Formula & Symmetry & System & Functional & Average volume per atom [Å³ per atom] \\
\hline
CsSnClBr2 & P4/mmm & - & PET-OMat-S (machine-learned potential) & 39.3 \\
indium aluminum gallium antimonide (In$_{2}$AlGaSb$_{4}$) & R3m & 1 + 1 superlattice & PET-OMat-S (machine-learned potential) & 33.3 \\